DFT results

DFT-PBEsol run on Nb2MoGe2 (P4/mbm) finished: density of states within about 0.4 eV of the Fermi level = 0.656 states/eV per atom, shear modulus (Hill average) = 104.5 GPa, Young's modulus (Hill average) = 267.4 GPa, elastic constant C11 = 331.8 GPa, elastic constant C12 = 154.1 GPa, elastic constant C13 = 145.3 GPa
DFT (LDA) run on Mg₈Ag₆Sn (No. 148) finished: density of states within about 0.4 eV of the Fermi level = 0.331 states/eV per atom
DFT-PBEsol run on Ta₂MnSe₄ (No. 2), tungsten-on-manganese substitution (W_Mn), 1 in 4 finished: density of states within about 0.4 eV of the Fermi level = 0.434 states/eV per atom, spin polarisation near the Fermi level = -2.02 %, net spin moment of the cell = 3.415 μB, largest spin moment on one atom = 3.844 μB
DFT-HSE06 run on Ag₇Cu (No. 65) finished: density of states within about 0.4 eV of the Fermi level = 0.222 states/eV per atom
DFT-HSE06 run on Zr₂PtSi₂ (No. 71), neutral antisite zirconium on the silicon sublattice (Zr_Si), 35-atom cell finished: density of states within about 0.4 eV of the Fermi level = 0.410 states/eV per atom
DFT-r2SCAN run on MoSi2-type Ti₂Pd, gold-on-titanium substitution (Au_Ti), 1 in 18 finished: density of states within about 0.4 eV of the Fermi level = 0.842 states/eV per atom
mBEEF run on Ta₃Ti₃WCo₅ (No. 44) finished: density of states within about 0.4 eV of the Fermi level = 0.654 states/eV per atom, spin polarisation near the Fermi level = 57.45 %, largest spin moment on one atom = 1.449 μB
DFT-PBEsol run on VCrFeSi (No. 216), neutral antisite vanadium on the iron sublattice, 32-atom cell finished: density of states within about 0.4 eV of the Fermi level = 0.904 states/eV per atom, spin polarisation near the Fermi level = -14.08 %, largest spin moment on one atom = 0.325 μB
DFT-r2SCAN run on Ba₃Zn₄Ga₂ (No. 12), neutral gallium monovacancy (V_Ga), 27-atom cell finished: density of states within about 0.4 eV of the Fermi level = 0.788 states/eV per atom
HISS run on Sr2Au6AgZn (C2/m), neutral Zn interstitial, 30-atom cell finished: density of states within about 0.4 eV of the Fermi level = 0.279 states/eV per atom
DFT-PBEsol run on Rb₂NaHgF₆ (No. 225), indium-on-mercury substitution (In_Hg), 1 in 4 (remark: doubtful: the average over energy may be far from the value at the Fermi level itself, and can even change the other way) finished: density of states within about 0.4 eV of the Fermi level = 0.388 states/eV per atom
r²SCAN+rVV10 run on Co₅Pt₇ (No. 8), iridium-on-cobalt substitution (Ir_Co) (site 4 of 5), 1 in 15 finished: density of states within about 0.4 eV of the Fermi level = 0.826 states/eV per atom, spin polarisation near the Fermi level = -40.57 %, net spin moment of the cell = 36.24 μB, largest spin moment on one atom = 2.271 μB
r²SCAN+rVV10 run on V₄W₃Mn (No. 123) finished: density of states within about 0.4 eV of the Fermi level = 0.648 states/eV per atom
DFT-r2SCAN run on TaTiSi₃C₅ (No. 8) finished: density of states within about 0.4 eV of the Fermi level = 0.189 states/eV per atom, energy of mixing from Ti2Si3C5 and Ta2Si3C5 in the Cm structure = -12.14 meV/atom
DFT-HSE06 run on CaCuO₂ (No. 65), neutral copper monovacancy (V_Cu) (4-fold site), 32-atom cell finished: density of states within about 0.4 eV of the Fermi level = 0.183 states/eV per atom
DFT-HSE06 run on In₂Al₂N₃P (No. 156) finished: density of states within about 0.4 eV of the Fermi level = 0.097 states/eV per atom
r²SCAN+rVV10 run on RuAgO₄ (No. 15), cobalt-on-ruthenium substitution (Co_Ru), 1 in 4 finished: density of states within about 0.4 eV of the Fermi level = 0.403 states/eV per atom
DFT-r2SCAN run on Sc₃Cu₂Al₇ (No. 12), neutral scandium monovacancy (V_Sc) (16-fold site), 36-atom cell finished: density of states within about 0.4 eV of the Fermi level = 0.388 states/eV per atom
DFT-r2SCAN run on HfNb₃WC₅ (No. 160) finished: density of states within about 0.4 eV of the Fermi level = 0.312 states/eV per atom
r²SCAN+rVV10+SOC run on Hf₂Ti₃Nb₃C₄ (No. 156) finished: density of states within about 0.4 eV of the Fermi level = 0.630 states/eV per atom
DFT-PBEsol run on Ti4InN2S (P-6m2), neutral Ti vacancy (site 2 of 2), 32-atom cell finished: density of states within about 0.4 eV of the Fermi level = 0.465 states/eV per atom
DFT-r2SCAN run on YAu3 (Pmmn), Cu substituting for Au (site 1 of 2), 1 in 24 finished: density of states within about 0.4 eV of the Fermi level = 0.337 states/eV per atom
DFT-r2SCAN run on HfZr₄CN₄ (No. 107), arsenic-on-nitrogen substitution (As_N) (site 2 of 4), 1 in 20 finished: density of states within about 0.4 eV of the Fermi level = 0.280 states/eV per atom
DFT-r2SCAN run on Sn₃Ge₃Si (No. 1) finished: density of states within about 0.4 eV of the Fermi level = 0.073 states/eV per atom
r²SCAN-L run on Ta2MoSi2 (P4/mbm) finished: density of states within about 0.4 eV of the Fermi level = 0.576 states/eV per atom
N12 run on TiVNi₂Si₂Ge₂ (No. 69) finished: density of states within about 0.4 eV of the Fermi level = 0.633 states/eV per atom
r²SCAN+rVV10 run on Ru₂CoCu₂Al₅ (No. 99), neutral antisite cobalt on the copper sublattice (Co_Cu) (next to 8 Al, 5 Cu and 1 Ru), 40-atom cell finished: density of states within about 0.4 eV of the Fermi level = 0.424 states/eV per atom, spin polarisation near the Fermi level = -7.16 %
HSE03 run on La6BiSe5 (C2/m) finished: density of states within about 0.4 eV of the Fermi level = 0.473 states/eV per atom
HSEsol run on Sr₃MgAg₈ (No. 8), neutral silver monovacancy (V_Ag) (site 2 of 4), 36-atom cell finished: density of states within about 0.4 eV of the Fermi level = 0.414 states/eV per atom
DFT-r2SCAN run on La₂Ir₄NiGe₃ (No. 115), indium-on-iridium substitution (In_Ir) (site 1 of 3), 1 in 12 finished: density of states within about 0.4 eV of the Fermi level = 0.673 states/eV per atom
HSE03 run on CuHf₂Bi₃ (No. 115), palladium-on-copper substitution (Pd_Cu), 1 in 4 finished: density of states within about 0.4 eV of the Fermi level = 0.454 states/eV per atom
BEEF-vdW run on HfPd₄Al₃ (No. 166), niobium-on-hafnium substitution (Nb_Hf), 1 in 4 finished: density of states within about 0.4 eV of the Fermi level = 0.512 states/eV per atom